Computed values

At the MACE-MPA-0 (machine-learned potential) level, monoclinic GeCSi2O8 (C2) shows a ΔE_mix vs. C2221 GeSiO4 and C2221 CSiO4 of 50.99 meV per atom.